{"formula": "reaction Hf(NH2)Cp2* → HfCp2(NH)* + H* on Hf/N-terminated HfN(100)", "xc": "rev-vdW-DF2", "length of the breaking N-H bond in the transition state [Å]": 1.47, "imaginary frequency of the transition state (magnitude, rigid slab) [1/cm]": 1368, "total net Bader charge of the adsorbed species in the TS geometry [e]": -1.12, "ZPE correction to Ea,fwd [eV]": -0.16}